[r2SCAN+U] BiFeO3 in P4mm: effective mass of conduction electrons within the a–b plane = 0.36 m_e, me* along c = 0.44 m_e
[DFT-r2SCAN] AsLaNZn2 in No. 63: atomic volume = 17.1 A^3/atom
[r2SCAN+rVV10] TlCeGeS4 in P-1: cohesion energy = 4.48 eV/atom, ρ = 5.04 g/cc, spin-orbit-corrected formation energy per atom = -1.163 eV/atom
[DFT-r2SCAN] AuGeSr2 in No. 11: elastic constant C46 = 0.7 GPa